DFT results

When the (101) Ba2Cu3BiO6 surface (P4/mmm) (d_slab = 7.3 Å) is calculated with r2SCAN+rVV10, the E_surf is 0.95 J/m². We ran r²SCAN on the (0001) surface of CoAl3 (P63/mmc) (15.0 Å film) and found that its E_surf is 1.72 J/m². When the (100) VZnGa2 surface (I-4m2) (d_slab = 7.3 Å) is calculated with LDA (remark: doubtful: it includes the strain energy of another functional's geometry), the E_surf is 2.29 J/m². When the (110) Rh2NiAl surface (Fm-3m) (d_slab = 10.4 Å) is calculated with PBEsol, the E_surf is 2.22 J/m². We ran PBEsol on the (110) Co3GaAl2 surface (P4/mmm) (d_slab = 4.0 Å) and found that its E_surf is 2.30 J/m². We ran rVV10 on the (100) MgPbSe2 surface (C2/m) (d_slab = 10.1 Å) (remark: doubtful: it includes the strain energy of another functional's geometry) and found that its E_surf is 0.78 J/m². We ran MACE-MPA-0 (machine-learned potential) on the (11-20) FeCo5Pd2 surface (P3m1) (d_slab = 6.4 Å) and found that its E_surf is 1.97 J/m². When the (001) facet of michenerite (PdBiTe) (d_slab = 10.0 Å) is calculated with r²SCAN, the E_surf is 0.44 J/m². When the (11-20) YScCu2Ga2 surface (P-3m1) (d_slab = 8.5 Å) is calculated with PBEsol, the E_surf is 1.73 J/m². We ran LDA on the (001) B19 WIr surface (d_slab = 19.2 Å) (remark: doubtful: it includes the strain energy of another functional's geometry) and found that its E_surf is 2.96 J/m². We ran SevenNet-0 (machine-learned potential) on the (010) Rb2PdO2 surface (Cmc21) (d_slab = 16.8 Å) and found that its E_surf is 0.35 J/m². We ran HSE06 on the (10-10) Au3Bi5Sb surface (P31m) (d_slab = 17.6 Å) (remark: doubtful: it includes the strain energy of another functional's geometry) and found that its E_surf is 0.41 J/m².